[HSE06 on r2SCAN geometries] heavily doped InGaZnO4 (R3m) in which 1.4×10²¹ titanium atoms per cm³ replace 11.1% of the indium atoms, crystal with Ga and Zn in separate layers, periodic array of neutral dopants, at the undoped r2SCAN lattice, no spin-orbit coupling (remark: not checked against measurements): folding-corrected conduction band slope dE/dk relative to the undoped band's, at the energy one electron per dopant would fill up to = 0.97, Bloch spectral weight of the unfolded CB where EF would lie if each dopant donated one electron = 96 %, Ti-derived fraction of the conduction band (CB) at the nominal Fermi level for one electron per impurity = 1.2 %, host CB weight on the substitution site before doping (at EF for one electron per dopant) = 2.9 %
[DFT (PBEsol)] orthorhombic LaNiGa2 (space group Cmmm), r2SCAN structure, axes a < c < b: ballistic conductance per unit area across the (001) plane = 0.677 ×10¹⁵ S/m², ballistic conductance per unit area across the (100) plane = 0.630 ×10¹⁵ S/m², ballistic conductance per unit area across the (010) plane = 0.276 ×10¹⁵ S/m², ballistic conductance per unit area across the (110) plane = 0.617 ×10¹⁵ S/m², ballistic conductance per unit area across the (101) plane = 0.682 ×10¹⁵ S/m², ballistic conductance per unit area across the (011) plane = 0.665 ×10¹⁵ S/m²
[PBE0-D3(BJ) on r2SCAN+rVV10 geometries] vitreous ZrO2, one He atom, at one cell's lowest site, centred 2.38 Å from the nearest atom of the undisturbed glass, closest contact He to O 2.41 Å (remark: not checked against measurements; a learned potential made the glass): gas insertion energy E_ins (w.r.t. the free gas, negative for binding) = 0.16 eV
[r2SCAN ΔSCF on r2SCAN+rVV10 geometries] TiN(100) (clean surface), Cl atom (bonded to Ti, and to Ti of the surface; one of 4 alike) of intact adsorbed TiCl4, coverage 0.86 per nm² (remark: not checked against measurements): Cl 2p3/2 core-level shift (CLS) from Cl bound to Ti in gas-phase TiCl4 after conversion to the vacuum scale by adding the adsorbate-free surface's work function = -4.13 eV, initial-state part of BE(Cl 2p3/2) + Φ(adsorbate-free surface) − BE(2p3/2 of Ti-bonded Cl in TiCl4 gas) = -2.06 eV, final-state component ΔE_final of the Cl 2p3/2 shift from Cl bonded to Ti in TiCl4 gas, after addition of the work function of the surface without adsorbate = -2.07 eV
[r2SCAN+rVV10 on rev-vdW-DF2 geometries] bare Ag(111), ordered monolayer of the phosphonic acid C8H19O3P (R-PO(OH)2 → RPO3H* + ½ H2, R = octyl), 4.63 molecules per nm², 1 per cell (remark: not checked against measurements): reaction energy per molecule relative to the uncoated surface and gas-phase molecules (negative = favorable) = -1.94 eV, substrate work function before coating = 4.53 eV
[DFT (r2SCAN)] a-InGaZnO (In:Ga:Zn = 2:1:1), O atom (neighbours Zn at 1.92 Å (which has 4 O), In at 2.03 Å (6 O), In at 2.13 Å (6 O); 3.4 Å from the defect) at an O vacancy (charge 0; the missing O was bonded to 2 In and 2 Zn; nearest metals In at 1.3 Å, In at 1.8 Å, Zn at 2.3 Å, Zn at 2.7 Å and Ga at 3.5 Å) (remark: such values missed their lab check; a learned potential made the glass; includes a lasting rearrangement of the glass): ¹⁷O C_Q = 5.10 MHz, quadrupole asymmetry parameter η = 0.54
[PBEsol on rescaled r2SCAN geometries] Cu (space group Fm-3m), H-H pair (interstitial H), 108-site supercell, 4.38 Å apart, sharing no host neighbours, each H beside 6 Cu (remark: not checked against measurements): Eb (positive if bound) = 0.006 eV
[optB88-vdW//rev-vdW-DF2] NH3* → NH2* + H* on Mo(110) already carrying 1.7 × 10¹⁴ C6H6/cm², 1.75 nm² cell (remark: the same calculation in rev-vdW-DF2 missed its lab check on clean surfaces' barriers; any barrier to entering the layer is left out): transition-state energy relative to the gas-phase reactant = -0.15 eV